Simulation summary

## ZnAlPSe (R3m), Al vacancy
r2SCAN with HSE06 band edges results
remark: further charges may be stable
ZPL of the conduction-band-to-defect transition (initial charge state +2): 1.96 eV
reorganization energy for electron capture by the q = +2 defect: 0.48 eV
mean energy of the phonons coupled to electron capture by a center of charge +2: 26 meV
classical CC-diagram barrier to nonradiative electron trapping by a defect of charge +2: 1.15 eV
PL peak position for radiative electron capture by the +2 charge state: 1.49 eV
free-to-bound emission linewidth at 300 K (electron capture in charge state +2): 0.39 eV

## GeAs$_{2}$O$_{4}$ (No. 14), Ge-site vacancy
HSE06 hybrid DFT results
(2-/0) CTL above the VBM: 1.69 eV
(2-/0) CTL below the CBM: 2.29 eV

## Ta$_{3}$BGa (No. 127), random mixed crystal
r2SCAN meta-GGA results
mean first-shell distance R for Ta–B pairs: 2.55 Å
mean first-shell distance R for Ta–Ga pairs: 2.64 Å
average B–B nearest-neighbor distance: 2.05 Å
mean first-shell distance R for B–Ga pairs: 2.22 Å
average Ga–Ga nearest-neighbor distance: 2.34 Å

## chromium(VI) oxide (CrO$_{3}$) (No. 40), F-on-O substitution, 4b (0.25, 0.28, 0.13)
r2SCAN+rVV10 with HSE06 band edges results
no. of unpaired e⁻ (charge +1): 0.00
no. of unpaired e⁻ (charge 0): 1

## rutile SnO2 (P42/mnm), In on Sn's site next to In on Sn's site
HSE06 hybrid DFT results
M$_{tot}$ (q = 0): 2 μB
M$_{tot}$ (q = -1): 1 μB
M$_{tot}$ (q = -2): 0 μB

## ordered ZnGe$_{0.5}$Si$_{0.5}$As$_{2}$ (No. 82), (001) surface plane, a half layer of As termination above ZnSi, from the bulk band edges
r2SCAN meta-GGA results
ionization potential (IP): 5.32 eV

## cotunnite-type calcium hydride (No. 62), Cu at an interstitial site
r2SCAN with HSE06 band edges results
no-phonon line energy for hole trapping by the defect in charge state -1: 3.22 eV
Franck–Condon shift for hole capture at charge -1: 0.97 eV
mean phonon energy E$_{ph}$ for capture of a hole by the -1 charge state: 79 meV
classical hole capture barrier from the configuration coordinate diagram (initial charge -1): 1.30 eV
luminescence peak if a centre of charge -1 captures a hole radiatively: 2.24 eV
full width at half maximum of the emission band at 300 K for hole capture at charge -1: 0.68 eV

## beta-gallium(III) oxide (No. 12), Ga-site vacancy
PBE0 results
remark: v_Ga(+2) can rearrange into a lower defect; the host may rearrange around v_Ga(+2); v_Ga(+1) can rearrange into a lower defect; the host may rearrange around v_Ga(+1); v_Ga can rearrange into a lower defect
(+/2+) CTL above the VBM: 0.74 eV